First-principles data

Q: What does PBEsol give for In2PdTe3 (space group P-3m1)?
A: The formation energy is -0.29 eV per atom.

Task: estimate the r2SCAN+U result for Ni3PbO6 (space group R3).
Answer: formation energy -1.00 eV per atom

Q: What does r2SCAN give for AgBa (space group Pnma)?
A: The formation energy is -0.27 eV per atom.

Task: estimate the r2SCAN+rVV10 result for In2Tl2SeS3 (space group P-3m1).
Answer: formation energy -0.69 eV per atom

Q: What does PBEsol give for LaCsO2 (space group P6_3/mmc)?
A: The formation energy is -2.63 eV per atom.

Q: What does r2SCAN+rVV10 give for YBaLiO3 (space group Cmcm)?
A: The formation energy is -3.12 eV per atom.

Q: What does r2SCAN+rVV10 give for Hg2Sb3Br (space group C2/c)?
A: The formation energy is -0.17 eV per atom.

Q: What does r2SCAN give for RuLiSi (space group P4/nmm)?
A: The formation energy is -0.41 eV per atom.